Computed values

DFT-r2SCAN predicts that fluorine incorporated interstitially at the coincidence phase boundary between (001)-oriented TiSi₂ in the C54 structure and N-terminated, (111)-oriented TiN (most stable site, solute coverage 1 atom/1.38 nm², coincidence of 7:19 surface cells, twist angle 4.2°, in-plane strain in TiN of -3.1% and -3.6%, axes ordered a < b < c) (remark: an idealized interface, with no sites tried inside the TiN) has a distance from the F solute to the nearest Si atom of 1.71 angstrom, a distance from the F solute to the nearest Ti atom of 2.21 angstrom, a Bader charge of the F solute of -0.94 e and a Voronoi volume of the F solute of 13.8 Å^3.